First-principles data

amorphous InGaZnO4 of low density (4.75 g/cm³), O atom (bonded to 1 In, 1 Ga and 1 Zn; 3.74 Å from the defect) at interstitial H (charge -1; as H on metal; nearest metals In at 1.8 Å, Ga at 2.8 Å, In at 3.1 Å, In at 3.1 Å and Zn at 3.2 Å)
functional: r2SCAN
remark: not checked against measurements; a learned potential made the glass; usually not the lowest form at this charge; without the cell's charged background, about 0.2 eV higher per unit of positive charge; with the core hole its sign may differ
ΔEB(O 1s, initial state) with respect to the pristine-film O average: 0.32 eV
initial-state O 1s core-level binding energy shift relative to the same atom in the defect-free structure: -0.04 eV